Computed values

At the rev-vdW-DF2 level, Mo<sub>4</sub>SeTe<sub>7</sub> (No. 6) shows a mean distance from Mo to its 6 nearest neighbours of 2.708 Å.
According to MACE-MPA-0+D3(BJ) (machine-learned potential), Ga<sub>6</sub>P<sub>5</sub>As (No. 8) has a transverse speed of sound in a polycrystal of 3.083 km/s and an elastic Debye temperature of 373.2 K.
At the optB88-vdW level, YNbO<sub>4</sub> (No. 119) (remark: doubtful: it includes the strain energy of another functional's geometry) shows an energy of formation of -3.39 eV/atom.
According to PBE+D3(BJ), a sheet of SnSiCS has a computed smallest direct gap of 1.115 eV.
According to PBE, ScInGaN<sub>3</sub> (No. 44) has a computed band gap of 1.02 eV.
According to LDA, SbAsFeGaO<sub>6</sub> (No. 146) (1:1 superlattice) (remark: not the ground state) has a largest spin moment on one atom of 4.053 μB.
According to TPSS, alpha-MgSO<sub>4</sub> (remark: doubtful: it includes the strain energy of another functional's geometry) has an energy of formation of -1.92 eV/atom. Experimentally, MgSO4 (Cmcm) has a formation enthalpy of -1284.9 kJ/mol (298 K).
At the PBE level, CoPtPdNi (No. 47) shows a density of states within about 0.4 eV of the Fermi level of 1.334 states/eV per atom, a spin polarisation near the Fermi level of -60.14 % and a largest spin moment on one atom of 1.913 μB.
At the PBE level, Ta<sub>2</sub>NbCrP<sub>4</sub> (No. 25) (1:1 superlattice) shows an energy of formation of -0.79 eV/atom.
At the LDA level, SnGeSeS (No. 6) shows a mean electron mass of 0.31 m_e.
According to rev-vdW-DF2, a 2D form of Si (bilayer, 0° twist, Si at the hollow site) has a lattice constant a of 3.844 Å, a mean distance to the nearest neighbour of 2.320 Å, a height between the outermost atoms of 3.868 Å and a spacing of the two layers' centres of 3.192 Å.
At the HSE06 level, a 2D form of BSb (parallel bilayer, Sb-on-B stacking) (remark: doubtful) shows an electron affinity of 4.35 eV.
At the MACE-MPA-0 (machine-learned potential) level, TiPd<sub>2</sub>NiSi<sub>4</sub> (No. 6) shows an energy of formation of -0.46 eV/atom.
According to PBE+D3(BJ), a 2D form of TaSe<sub>2</sub> (bilayer, 0° twist, Se at the hollow site) has a density of states within about 0.2 eV of the Fermi level of 0.787 states/eV per atom and a binding energy of the two layers of 0.555 J/m².
According to GW (G0W0@PBEsol), ordered Sn0.5Ge0.5S0.25Se0.25Te0.5 (Pm, No. 6) (2:2 superlattice) has a computed band gap of 0.54 eV.
According to PET-MAD-S 1.6 (machine-learned potential), In<sub>2</sub>Al<sub>2</sub>As<sub>3</sub>Sb (No. 5) has a bulk modulus of 58 GPa.